{"formula": "Ag3(NO3)2(N3)", "sg": "Cmc21", "case": "conduction electrons", "xc": "r²SCAN with spin–orbit coupling", "Seebeck coefficient at 600 K (doping 1e+18 per cm³) [μV/K]": -734, "Seebeck coefficient at 600 K (doping 1e+19 per cm³) [μV/K]": -536, "Seebeck coefficient at 600 K (doping 1e+20 per cm³) [μV/K]": -338, "Seebeck coefficient at 600 K (doping 1e+21 per cm³) [μV/K]": -148}
{"formula": "Y2Te2S", "sg": "Ibam", "xc": "r²SCAN+rVV10", "rms displacement at 298 K (Y, a) [Å]": 0.099, "rms displacement at 298 K (Y, b) [Å]": 0.090, "rms displacement at 298 K (Y, c) [Å]": 0.118, "rms displacement at 298 K (Te, a) [Å]": 0.099, "rms displacement at 298 K (Te, b) [Å]": 0.085, "rms displacement at 298 K (Te, c) [Å]": 0.119}
{"formula": "Zr3GeO8", "sg": "I-42m", "case": "p-type carriers", "xc": "HSE06 with spin–orbit coupling", "highest power factor over relaxation time (300 K) [×10¹⁰ W/(m K² s)]": 21, "highest power factor over relaxation time (600 K) [×10¹⁰ W/(m K² s)]": 41, "highest power factor over relaxation time (900 K) [×10¹⁰ W/(m K² s)]": 46}
{"formula": "Na3SnSi3O9F", "sg": "C2/m", "case": "conduction electrons", "xc": "HSE06 with spin–orbit coupling", "Seebeck coefficient at 300 K (doping 1e+18 per cm³) [μV/K]": -408, "Seebeck coefficient at 300 K (doping 1e+19 per cm³) [μV/K]": -217, "Seebeck coefficient at 300 K (doping 1e+20 per cm³) [μV/K]": -70}
{"formula": "MgSeO3·2H2O", "sg": "P21/c", "xc": "r2SCAN meta-GGA", "highest phonon frequency [cm-1]": 3620, "highest longitudinal phonon frequency at gamma [cm-1]": 3620, "mean phonon frequency [cm-1]": 863, "Debye temperature of the mean phonon frequency [K]": 1655, "widest phonon gap [cm-1]": 1533, "zero point energy [meV/atom]": 160.5}
{"formula": "BiPO4", "sg": "P21/m", "xc": "r2SCAN meta-GGA", "highest polar longitudinal frequency [cm-1]": 1164}
{"formula": "La2HfO5", "sg": "Pnma", "case": "absolute temperature 300 K", "xc": "r2SCAN meta-GGA", "frequency below which heat is carried in 100 nm grains (50%) [cm-1]": 69, "frequency below which heat is carried in 100 nm grains (90%) [cm-1]": 172}
{"formula": "cotunnite-type SrH2", "xc": "r2SCAN meta-GGA", "remark": "without LO-TO splitting", "highest zone-center phonon [cm⁻¹]": 1081}